Calculated properties

CsRbS2 (Imm2, #44) by HSE06 → lattice constant a 5.129 Å, lattice constant b 7.187 Å, lattice constant c 8.854 Å, density 2.874 g/cm³, mean distance to the nearest neighbour 2.763 Å
VSe (P63/mmc, #194), +1% uniaxial strain along [0001] by r²SCAN (remark: not the ground state) → lattice constant a 3.779 Å, lattice constant c 6.261 Å, density 5.572 g/cm³, mean distance to the nearest neighbour 2.685 Å, shortest distance from Se to its first shell of neighbours 2.685 Å, longest distance from Se to its first shell of neighbours 2.685 Å [observed: unstrained VSe (hexagonal, P63/mmc): a = 3.587, c = 5.989 Å]